With PBEsol on r2SCAN+rVV10 geometries, we obtain for a short-circuited SrNbO3(001)/wurtzite Al0.67Sc0.33N(0001)/SrNbO3(001) capacitor with SrO-terminated electrodes (8 cation planes thick, ordered alloy with zigzag chains of the rarer cation, cubic perovskite SrNbO3 strained to fit the film, abrupt single-domain model) (remark: not checked against measurements; an electrode reconstructed; carriers spilled into the film in r2SCAN+rVV10, so barriers and fields reflect a pinned band edge, not the interface) an electric field across the film thickness (negative when opposing the polarisation) of -12.4 MV/cm.
With TASK on r2SCAN+rVV10 geometries, we obtain for a shorted PbTiO3-based FeCAP (P4mm phase, (001) orientation) with Pt(001) electrodes (17 cation planes thick, ending in PbO, fcc Pt strained to fit the film, abrupt single-domain model, with Ca in place of all the outermost cations at its top interface, polarized toward the top interface) (remark: not checked against measurements; carriers spilled into the film in r2SCAN+rVV10, so barriers and fields reflect a pinned band edge, not the interface) an electric field across the film thickness (negative when opposing the polarisation) of -5.1 MV/cm.
With PBEsol on r2SCAN+rVV10 geometries, we obtain for a capacitor at V = 0 (film: wurtzite Al0.67Sc0.33N (0001), both electrodes: RuAl (001) with Al termination) (film thickness: 8 cation planes, alloy order: zigzag minority-cation chains, electrodes: CsCl-type RuAl strained to the film, interfaces: abrupt, single domain) (remark: not checked against measurements; the electrode is strained by up to 5.5%) an electric field across the film thickness (negative when opposing the polarisation) of 0.4 MV/cm.
With LDA on r2SCAN+rVV10 geometries, we obtain for a shorted capacitor of tetragonal (P4mm) BaTiO3 (001) between Pd(001) electrodes (17 cation planes thick, ending in BaO, fcc Pd strained to fit the film, abrupt single-domain model) (remark: not checked against measurements) an electric field across the film thickness (negative when opposing the polarisation) of -0.9 MV/cm.
Calculations on a shorted capacitor of wurtzite Al0.67Sc0.33N (0001) between Al(111) electrodes (8 cation planes thick, ordered alloy with zigzag chains of the rarer cation, fcc Al strained to fit the film, abrupt single-domain model, with 2/3 N added for each outermost cation at its top interface, polarized away from the top interface) with TASK on r2SCAN+rVV10 geometries (remark: not checked against measurements; an electrode reconstructed) yield an electric field across the film thickness (negative when opposing the polarisation) of 0.7 MV/cm.
Calculations on a shorted capacitor of polar (Pca21) HfO2 (001) between Ti-ended TiN(111) electrodes (8 cation planes thick, rock-salt TiN strained to fit the film, abrupt single-domain model, polarization counted from cubic fluorite) with TASK on r2SCAN+rVV10 geometries (remark: not checked against measurements) yield an electric field across the film thickness (negative when opposing the polarisation) of -0.1 MV/cm.
With LDA on r2SCAN+rVV10 geometries, we obtain for (001)-oriented polar orthorhombic ZrO2 (space group Pca2_1) between short-circuited molybdenum-terminated MoN(0001) electrodes (single-domain slab with 8 cation planes, MoN in the NiAs structure strained to fit it, atomically abrupt interfaces, polarization measured from the cubic fluorite structure) (remark: not checked against measurements; the electrode is strained by up to 7.6%) an electric field across the film thickness (negative when opposing the polarisation) of 3.8 MV/cm.
With PBEsol on r2SCAN+rVV10 geometries, we obtain for a short-circuited SrRuO3/BaTiO3/SrRuO3 (001) capacitor with a tetragonal P4mm film and RuO2-terminated electrodes (abrupt interfaces, cubic-phase perovskite SrRuO3 strained to match a single-domain, BaO-terminated film of 13 cation planes) (remark: not checked against measurements; sensitive to spin; a band edge may be pinned at the Fermi level) an electric field across the film thickness (negative when opposing the polarisation) of -2.0 MV/cm.
Calculations on a short-circuited SrRuO3/PbTiO3/SrRuO3 (001) capacitor with a tetragonal P4mm film and RuO2-terminated electrodes (PbO-terminated film of 17 cation planes under -1% biaxial strain, cubic perovskite SrRuO3 electrodes coherently strained to the film, sharp interfaces, monodomain) with PBEsol on r2SCAN+rVV10 geometries (remark: not checked against measurements; sensitive to spin; carriers spilled into the film in r2SCAN+rVV10, so barriers and fields reflect a pinned band edge, not the interface) yield an electric field across the film thickness (negative when opposing the polarisation) of -4.0 MV/cm.
Calculations on an MFM capacitor at V = 0 (film: Pca21 Hf0.5Zr0.5O2 (111), both electrodes: Ru (0001)) (6 cation monolayers, chemically ordered, hcp Ru epitaxially strained to the film, sharp interfaces, monodomain, P referenced to Fm-3m fluorite, 1/2 ML O added at the top interface (1 ML = one per outermost cation), P pointing up) with TASK on r2SCAN+rVV10 geometries (remark: not checked against measurements) yield an electric field across the film thickness (negative when opposing the polarisation) of 4.1 MV/cm.
With TASK on r2SCAN+rVV10 geometries, we obtain for the MoSi2(110)/w-AlN(0001)/MoSi2(110) heterostructure under short-circuit boundary conditions (8 cation planes thick, tetragonal MoSi2 strained to fit the film, abrupt single-domain model) (remark: not checked against measurements; an electrode reconstructed) an electric field across the film thickness (negative when opposing the polarisation) of -0.5 MV/cm.
With r2SCAN+rVV10, we obtain for a shorted capacitor of wurtzite Al0.75Sc0.25N (0001) between Ta-ended TaC(111) electrodes (8 cation planes thick, ordered alloy with zigzag chains of the rarer cation, rock-salt TaC strained to fit the film, abrupt single-domain model) (remark: not checked against measurements) an electric field across the film thickness (negative when opposing the polarisation) of -5.3 MV/cm.